tetragonal V4Dy3LaO16 (P-4m2) by r2SCAN (remark: 4f levels left out) -> calculated band gap Eg 3.34 eV
rhombohedral AuBi2Te5 (R-3m) by r2SCAN+rVV10 -> atomic volume 30.6 A^3/atom
InP/InAs (cation first, ε = −0.65% in InAs) by VASP (PBE) (remark: positive if it keeps its carrier in the second material) -> valence-band lineup 0.236 eV, CBM offset 0.512 eV
orthorhombic AgYS2 (Pnma) by r2SCAN+rVV10 -> crystal density 4.83 g cm⁻³, signed distance to the hull of all other phases (positive above) -9 meV atom⁻¹, crystal binding energy relative to isolated atoms 4.98 eV per atom
monoclinic AlRu2Gd2 (C2/c) by r2SCAN -> crystal density 8.81 g cm⁻³, signed distance to the hull of all other phases (positive above) 10 meV atom⁻¹, crystal binding energy relative to isolated atoms 5.29 eV per atom, electronic density of states at the Fermi level N(EF) 0.61 per eV per atom
orthorhombic MnClF (Pmmn) by r2SCAN+rVV10 -> crystal density 3.26 g cm⁻³, signed distance to the hull of all other phases (positive above) 55 meV atom⁻¹, crystal binding energy relative to isolated atoms 4.12 eV per atom
InAs grown in a hydrogen ambient (10^−2.5 bar, 400 °C, anion share 0.5) with Zn at a doping level of 10^18.6 cm⁻³ and given a post-growth anneal at 375 °C by VASP (PBEsol) (remark: in holes, at the solubility limit) -> log10 of the doping limit in cm⁻³ 20.07
orthorhombic DyLiO2 (Pnma) by r2SCAN -> crystal density 6.76 g cm⁻³, signed distance to the hull of all other phases (positive above) -11 meV atom⁻¹
cubic iron mononitride (F-43m) by r2SCAN -> net magnetic moment μ 0.00 μB per atom
cubic Ca3SrO4 (Pm-3m) by HSE06 -> calculated band gap Eg 5.02 eV
orthorhombic Th2CsTe6 (Amm2), (102) surface by PBE -> surface energy per unit area 0.23 J m⁻²
Cu4ZrS4 (P-43m) by r2SCAN+rVV10 -> formation energy from the elements -0.68 eV per atom
triclinic Pr2SiO4CN2 (P-1) by r2SCAN (remark: 4f levels left out) -> calculated band gap Eg 4.27 eV
orthorhombic Al4Ca (Imma) by r2SCAN -> net magnetic moment μ 0.00 μB per atom
2H-BP (thickness 20 µm, doping 2e15 cm⁻³) by VASP (PBE) -> VBD 843 V, peak field Epk at the breakdown voltage 0.822 MV/cm, field at which the electron ionization coefficient α equals 10⁴ cm⁻¹ 1.13 MV/cm
orthorhombic Pd4SbP (Cmc2_1) by r2SCAN -> atomic volume 16.3 A^3/atom